RPBE on r²SCAN geometries predicts that Re dissolved in tetragonal Ru2Al3 in I4/mmm, no. 139 (Δμ_i ≤ 0 and vacancy E_f ≥ 0 as the only bounds on the rich limits, no limits from other compounds) (remark: the same calculation in r2SCAN missed its lab check) has an equilibrium activation energy Q for diffusion via Ru vacancies in the Ru-rich limit, measured from its lowest-energy site of 6.08 eV, a Q (V_Al mechanism, equilibrium, Ru-rich, from the most stable site) of 2.46 eV, a Q (V_Ru mechanism, equilibrium, Al-rich, from the most stable site) of 3.21 eV and an equilibrium activation energy Q for diffusion via Al vacancies in the Al-rich limit, measured from its lowest-energy site of 5.20 eV.
optB86b-vdW on r²SCAN geometries gives dissolved Ga in RuSi in Pm-3m (rich limits set by the pure elements or spontaneous vacancies, ignoring other compounds) (remark: the same calculation in r2SCAN missed its lab check; may not be converged with the cell's size; this route is in doubt) an equilibrium activation energy Q for diffusion via Ru vacancies in the Ru-rich limit, measured from its lowest-energy site of 8.08 eV, a Q (V_Si mechanism, equilibrium, Ru-rich, from the most stable site) of 1.78 eV, a Q (V_Ru mechanism, equilibrium, Si-rich, from the most stable site) of 6.28 eV and an equilibrium activation energy Q for diffusion via Si vacancies in the Si-rich limit, measured from its lowest-energy site of 2.38 eV.